Computed values

We ran r2SCAN on a Ga atom (with a share of the trapped electrons; neighbours O at 1.87, 1.88 and 2.10 Å; nearest metal Zn at 2.62 Å; 1.49 Å from the defect) at an O vacancy (charge 0; the missing O was bonded to 1 Ga and 2 Zn; nearest metals Ga at 1.5 Å, Zn at 1.6 Å, Zn at 1.8 Å, Zn at 2.9 Å and Zn at 3.8 Å) in amorphous ternary oxide containing gallium and zinc in a mole ratio of 1 to 1 (remark: such values missed their lab check; a learned potential made the glass; the sign means little, as η is near 1) and found that its ⁷¹Ga quadrupolar coupling constant C_Q is 28.2 MHz and its electric-field-gradient (EFG) asymmetry η is 0.99.
When an O atom (bonded to 2 In, 1 Ga and 1 Zn; 3.67 Å from the defect) at interstitial H (charge -1; as a hydroxyl; nearest metals Zn at 2.7 Å, In at 2.7 Å, In at 3.1 Å, Zn at 3.2 Å and Ga at 3.3 Å) in amorphous indium gallium zinc oxide with an atomic ratio of In:Ga:Zn = 1:4:1 is calculated with HSE06 on r2SCAN geometries (remark: such values missed their lab check; a learned potential made the glass; metals trap two of the electrons, and in HSE06 such forms are almost never as stable as charge +1), the C_Q(¹⁷O) is -3.07 MHz.
We ran HSE06 on a selenium-for-oxygen substitution in alpha-aluminum(III) oxide (charge +1, spin 1/2, about C2 symmetry, nucleus: Al with 6 O at 1.85 to 2.04 Å, 4.74 Å from the atom with the most spin, mean of 2 alike) (remark: this charge is never the stable one; the isotropic part lacks core polarization) and found that its smallest-magnitude principal value of the ²⁷Al hyperfine tensor is 3.58 MHz, its intermediate-magnitude principal value of the ²⁷Al hyperfine tensor is 3.61 MHz and its largest-magnitude principal component of A(²⁷Al) is 7.15 MHz.
We ran r2SCAN+rVV10 on one CO molecule in amorphous As2Se3 (at one cell's bottleneck, centred 1.31 Å from the nearest atom of the undisturbed glass, closest contact O to As 2.96 Å) (remark: not checked against measurements; a learned potential made the glass; a lower path may be missing) and found that its permeation barrier (highest point on the lowest-barrier path through the glass, relative to the free gas) is 0.84 eV, its energy barrier for diffusion along the easiest path through the glass (highest point minus lowest-energy site) is 0.95 eV and its ΔZPE (permeation barrier) is 0.04 eV.
When the surface reaction C₂H₂* → CHC* + H* over θ-CuAl₂(101) (Al/Cu termination) is calculated with harmonic transition-state theory on optB88-vdW//rev-vdW-DF2 (remark: the same calculation in rev-vdW-DF2 missed its lab check on barriers), the log10(kf/s⁻¹) at 200 °C is -3.9, the log10(kf/s⁻¹) at 300 °C is -0.8, the log10(kf/s⁻¹) at 400 °C is 1.3, the common logarithm of the rate constant of the back reaction in s⁻¹ per site, at 300 °C and unit coverages is 4.3 and the log10 of the reaction probability per incident gas molecule at 300 °C is -0.7.
We ran r2SCAN+rVV10 on a w-Zn₀.₆₇Mg₀.₃₃O(0001) capacitor (Ta(110) electrodes, shorted, V = 0) (film of 8 cation monolayers, minority cations ordered in zigzag chains, bcc Ta strained in-plane to the film, single-domain) (remark: not checked against measurements; an interface reacted) and found that its mid-film ε⊥ (vs. bulk clamped to the film's in-plane lattice) is 0.0 %.
When a shorted capacitor of polar (Pca21) Hf0.5Zr0.5O2 (001) between V(111) electrodes (8 cation planes thick, ordered alloy, bcc V strained to fit the film, abrupt single-domain model, polarization counted from cubic fluorite, at the interface that the polarization points away from) is calculated with r2SCAN+rVV10 (remark: not checked against measurements; an electrode reconstructed), the number of contacts from film O to electrode V, normalized by interface area is 21.5 per nm², the shortest O(film)–V(electrode) distance is 1.92 Å, the mean contact distance between the film's oxygen and the electrode's vanadium atoms is 2.06 Å, the number of contacts from film Hf to electrode V, normalized by interface area is 16.4 per nm², the shortest Hf(film)–V(electrode) distance is 2.90 Å and the mean contact distance between the film's hafnium and the electrode's vanadium atoms is 3.39 Å.
We ran r2SCAN on a near-interface V_O at the 4H-SiC(11̄00)/SiO₂ interface (0.4 Å from interface 1 in a-SiO₂, coordinated by 2 Si) (remark: one site in one model; its rebonding leaves an atom further out short of a bond; involves a charge that breaks a bond of the interface's own; the same calculation in HSE06 missed its lab check) and found that its effective correlation energy U (negative for negative-U behavior), charge state 0 is 2.28 eV and its effective correlation energy U (negative for negative-U behavior), charge state -1 is 0.76 eV.